Calculated properties

When Na2AuNpO6 (C2/m) is calculated with DFT-r2SCAN, the mean Bader charge (Na) is 0.89 e, the mean Bader charge (Au) is 1.23 e, the mean Bader charge (Np) is 2.94 e and the mean Bader charge (O) is -0.99 e.

We ran DFT-r2SCAN on YPt4Al (Cmmm, orthorhombic) and found that its mean Bader charge (Y) is 1.92 e, its mean Bader charge (Pt) is -1.01 e and its mean Bader charge (Al) is 2.13 e.

When CsAgZrTe3 (P2_1/m, monoclinic) is calculated with r2SCAN+rVV10, the mean Bader charge (Cs) is 0.77 e, the mean Bader charge (Ag) is 0.05 e, the mean Bader charge (Zr) is 1.82 e and the mean Bader charge (Te) is -0.88 e.

When ScPtAs (P-62m, hexagonal) is calculated with DFT-r2SCAN, the mean Bader charge (Sc) is 1.64 e, the mean Bader charge (Pt) is -0.93 e and the mean Bader charge (As) is -0.71 e.

When CuMnSeS (R3m, rhombohedral) is calculated with DFT-r2SCAN, the mean Bader charge (Cu) is 0.53 e, the mean Bader charge (Mn) is 1.20 e, the mean Bader charge (Se) is -0.66 e and the mean Bader charge (S) is -1.08 e.

When Sr5Ge3 (I4/mcm) is calculated with DFT-r2SCAN, the mean Bader charge (Sr) is 1.27 e and the mean Bader charge (Ge) is -2.11 e.

When LiMgIrH6 (P-43m, cubic) is calculated with DFT-r2SCAN, the mean Bader charge (Li) is 0.91 e, the mean Bader charge (Mg) is 1.71 e, the mean Bader charge (Ir) is -0.38 e and the mean Bader charge (H) is -0.37 e.

We ran DFT-r2SCAN on ZrRhIn (Pnma, orthorhombic) and found that its mean Bader charge (Zr) is 1.55 e, its mean Bader charge (Rh) is -1.55 e and its mean Bader charge (In) is 0.00 e.

When Ba3AuN (P21/m) is calculated with r2SCAN+rVV10, the mean Bader charge (Ba) is 1.11 e, the mean Bader charge (Au) is -1.52 e and the mean Bader charge (N) is -1.81 e.

When RbKZrBr6 (P-31c) is calculated with r2SCAN+rVV10, the mean Bader charge (Rb) is 0.86 e, the mean Bader charge (K) is 0.86 e, the mean Bader charge (Zr) is 2.30 e and the mean Bader charge (Br) is -0.67 e.

We ran DFT-r2SCAN on LaBiScO2 (Cmcm) and found that its mean Bader charge (La) is 1.94 e, its mean Bader charge (Bi) is -1.16 e, its mean Bader charge (Sc) is 1.97 e and its mean Bader charge (O) is -1.37 e.

When V12Zn3Ga (Pmmm, orthorhombic) is calculated with DFT-r2SCAN, the mean Bader charge (V) is 0.37 e, the mean Bader charge (Zn) is -1.09 e and the mean Bader charge (Ga) is -1.20 e.

When ScCoBN (P4/nmm) is calculated with DFT-r2SCAN, the mean Bader charge (Sc) is 1.85 e, the mean Bader charge (Co) is -0.19 e, the mean Bader charge (B) is 0.40 e and the mean Bader charge (N) is -2.06 e.

When AlS (Pnnm, orthorhombic) is calculated with DFT-r2SCAN, the mean Bader charge (S) is -1.62 e.

When NaSr3SbO6 (R-3c) is calculated with DFT-r2SCAN, the mean Bader charge (Na) is 0.85 e, the mean Bader charge (Sr) is 1.60 e, the mean Bader charge (Sb) is 2.93 e and the mean Bader charge (O) is -1.43 e.

We ran DFT-r2SCAN on LaPt2GeSb (P2_1/m, monoclinic) and found that its mean Bader charge (La) is 1.63 e, its mean Bader charge (Pt) is -1.08 e, its mean Bader charge (Ge) is 0.25 e and its mean Bader charge (Sb) is 0.28 e.

When Ba3RhGa3 (C2/m, monoclinic) is calculated with DFT-r2SCAN, the mean Bader charge (Ba) is 1.09 e, the mean Bader charge (Rh) is -1.19 e and the mean Bader charge (Ga) is -0.70 e.

We ran r2SCAN+rVV10 on Fr2AgBi (Cmcm, orthorhombic) and found that its mean Bader charge (Fr) is 0.67 e, its mean Bader charge (Ag) is -0.35 e and its mean Bader charge (Bi) is -0.98 e.

When Ba2AuBi3 (Pmm2, orthorhombic) is calculated with r2SCAN+rVV10, the mean Bader charge (Ba) is 1.31 e, the mean Bader charge (Au) is -0.86 e and the mean Bader charge (Bi) is -0.59 e.

When ScNiPdAu (I-4m2, tetragonal) is calculated with DFT-r2SCAN, the mean Bader charge (Sc) is 1.63 e, the mean Bader charge (Ni) is -0.20 e, the mean Bader charge (Pd) is -0.62 e and the mean Bader charge (Au) is -0.81 e.

We ran r2SCAN+rVV10 on CsAgCl2 (P4/nmm) and found that its mean Bader charge (Cs) is 0.86 e, its mean Bader charge (Ag) is 0.55 e and its mean Bader charge (Cl) is -0.71 e.

We ran r2SCAN+rVV10 on Y6PtGe2Se3 (C2/m) and found that its mean Bader charge (Y) is 1.77 e, its mean Bader charge (Pt) is -2.05 e, its mean Bader charge (Ge) is -2.05 e and its mean Bader charge (Se) is -1.49 e.

We ran DFT-r2SCAN on LaAuAs2 (P4/nmm, tetragonal) and found that its mean Bader charge (La) is 1.62 e, its mean Bader charge (Au) is -0.29 e and its mean Bader charge (As) is -0.66 e.

When HfZr3Sb4 (P3m1) is calculated with DFT-r2SCAN, the mean Bader charge (Hf) is 1.50 e, the mean Bader charge (Zr) is 1.46 e and the mean Bader charge (Sb) is -1.47 e.